Simulation summary

Co4NiSi5 (space group P4/m), neutral Si(Co) center, 30-atom cell, from the pure elements
functional: PBEsol
E_form: 3.04 eV